H interstitial near the interface of fully strained Al0.25Ga0.75N on GaN(0001), 2.7 Å from interface 1 on the GaN side, Ga-polar GaN(0001)/Al0.25Ga0.75N, bound to 1 N in the +1 charge state and 3 Ga in the -1 state by HSE (remark: one site in one model) -> net spin moment (charge state 0) 1 μB, intrinsic atomic orbital (IAO) charge of the H atom (charge state 0) 0.05 e, largest Hirshfeld spin of one atom, on H (charge state 0) 0.36 μB
interstitial H near the interface of HfO2 on In-terminated InP(001), 0.1 Å into the amorphous HfO2 from interface 2, the lower cation-terminated (001) face of InP against HfO2, bonded to 1 O at charge +1, bonded to 1 O at charge -1 by HSE (remark: one site in one model; the H stays a proton, with its electrons on the stack's own atoms) -> net spin moment (charge state -1) 0.00 μB, length of the H atom's shortest bond, to O (charge state -1) 0.969 Å, intrinsic atomic orbital (IAO) charge of the H atom (charge state -1) 0.40 e
one S atom on free-standing pristine hexagonal bilayer SiO2, at its deepest site by HSE06-D3(BJ) on r²SCAN+rVV10 geometries -> net spin moment 2 μB, calculated gap between the filled and empty levels at Γ (in a periodic sheet of 84 atoms) 2.41 eV
one NO molecule on free-standing monolayer h-BN with a triangular nine-atom hole (six B and three N) whose 9 rim atoms each carry one H, at the penetration transition state by RPBE-D3(0) on r²SCAN+rVV10 geometries -> net spin moment 1 μB
interstitial H near the interface of amorphous Al2O3 on β-Ga2O3(-201), distance to interface 2 = 1.2 Å, in a-Al2O3, CN(O) = 1 at q = +1, CN(Ga) = 1 at q = -1 by HSE (remark: one site in one model) -> net spin moment (charge state +1) 0.00 μB, length of the H atom's shortest bond, to O (charge state +1) 0.969 Å, intrinsic atomic orbital (IAO) charge of the H atom (charge state +1) 0.41 e
missing O atom with S added, near the boundary of amorphous SiO2 on amorphous InGaZnO4 (model 2), 1.3 Å deep in a-InGaZnO4, measured from interface 2 by HSE (remark: one site in one model) -> net spin moment (charge state +1) 1 μB, length of the S atom's shortest bond, to Zn (charge state +1) 2.29 Å, intrinsic atomic orbital (IAO) charge of the S atom (charge state +1) -0.34 e, largest Hirshfeld spin of one atom, on S (charge state +1) 0.40 μB
O_N (inner site) in free-standing monolayer WSi2N4 by HSE (remark: such sites, shapes and spins missed their lab check) -> net spin moment (charge +1) 0.0 μB, distance from the O atom to its nearest neighbour, Si (charge +1) 1.75 Å, Bader charge of the O atom (charge +1) -1.43 e, net spin moment (charge 0) 1 μB, distance from the O atom to its nearest neighbour, W (charge 0) 2.04 Å, Bader charge of the O atom (charge 0) -1.17 e
interstitial H near Si3N4 on polar Al0.25Ga0.75N faces, 1.2 Å into the Al0.25Ga0.75N from interface 1, the metal face, (0001), of Al0.25Ga0.75N against Si3N4, bonded to 1 N at charge +1, bonded to 2 Al + 1 Ga at charge -1 by HSE (remark: one site in one model; the H stays a proton, with its electrons on the stack's own atoms) -> net spin moment (charge state 0) 1 μB, length of the H atom's shortest bond, to N (charge state 0) 1.01 Å, intrinsic atomic orbital (IAO) charge of the H atom (charge state 0) 0.26 e, largest Hirshfeld spin of one atom, on Ga (charge state 0) 0.20 μB
Br-for-S substitution in a freestanding 2H-phase WS2 monolayer by HSE (remark: such sites, shapes and spins missed their lab check) -> net spin moment (charge -1) 0.0 μB, distance from the Br atom to its nearest neighbour, W (charge -1) 2.71 Å, Bader charge of the Br atom (charge -1) -0.46 e
a Si dangling bond (backed by three N) with B in place of the Si near the interface of SiO2 on Si3N4, 6.8 Å into the amorphous Si3N4 from interface 1 by HSE (remark: one site in one model) -> net spin moment (charge state -1) 1 μB, length of the B atom's shortest bond, to N (charge state -1) 1.457 Å, intrinsic atomic orbital (IAO) charge of the B atom (charge state -1) 0.42 e, largest Hirshfeld spin of one atom, on Si (charge state -1) 0.26 μB
interstitial H near the interface of pseudomorphic Ge on Si(001), 2.7 Å into the Si from interface 1, bonded to 1 Ge + 1 Si at charge +1, bonded to 1 Si at charge -1 by HSE (remark: one site in one model) -> net spin moment (charge state 0) 1 μB, length of the H atom's shortest bond, to Si (charge state 0) 1.626 Å, intrinsic atomic orbital (IAO) charge of the H atom (charge state 0) -0.11 e, largest Hirshfeld spin of one atom, on Si (charge state 0) 0.18 μB
N vacancy with added 2 F near the interface of Si3N4 on Si(001), 0.1 angstroms inside the silicon from interface 1 by HSE (remark: one site in one model) -> net spin moment (charge state 0) 1 μB, largest Hirshfeld spin of one atom, on Si (charge state 0) 0.50 μB